Simulation summary

Crystal	Symmetry	Case	Method	Calculated widest DOS gap near the Fermi level EF [eV]	Calculated energy of the lowest unoccupied state relative to the highest occupied state [eV]
K2H6PbO6	No. 148	-	optB88-vdW	2.436	2.436
HgZn3S3Te	Cm	Cd substituting for Hg, 1 in 4	DD-r2SCANH	1.240	1.240
ZnIn2SnAs4	No. 121	substitutional Te impurity at the As site, 1 out of 16	HSE06 hybrid DFT	0.373	0.000
ε-VPO5	Cc	Ge substituting for P, 1 in 4	LAK	1.972	0.117